DFT results

* ScGa₂In₃N₆ (Cm): DFT (PBEsol) a 12.54 angstrom, lattice parameter b 3.393 angstrom, lattice parameter c 8.044 angstrom, mass per unit volume 6.144 g/cm³, ⟨dNN⟩ 2.028 angstrom, angle β between the conventional lattice vectors a and c 104.5 degrees
* Ge₂Sc₂S₂Te₃ (Cm): DFT (r2SCAN) a 12.80 angstrom, lattice parameter b 5.721 angstrom, lattice parameter c 9.036 angstrom, mass per unit volume 4.776 g/cm³, ⟨dNN⟩ 2.621 angstrom, angle β between the conventional lattice vectors a and c 134.2 degrees